Simulation summary

Crystal  Symmetry  Method  Bulk modulus [GPa]
LaB5P  P4mm  MACE-MPA-0 (machine-learned potential)  174